Computed values

Calculations on a neutral S vacancy (site 5 of 6) in Cd2Zn5S6Te (R3m) (42-atom cell, from the pure elements) with r2SCAN yield a formation energy of 3.69 eV.

Calculations on the (010) facet of W-Rh compound WRh2 (#62) (8.7 Å film) with r2SCAN yield a surface energy of 2.74 J/m².

Calculations on an In substitutional on Ge (In_Ge) (next to 1 C) in SnGe4C (#8) (4.17% In) with rev-vdW-DF2 yield a density of states within about 0.4 eV of the Fermi level of 0.147 states/eV per atom.

Calculations on rocksalt aluminum nitride with WC yield a theoretical band gap of 4.58 eV. Experiment gives AlN (P63mc) a band gap of 6.02 eV (298 K, direct).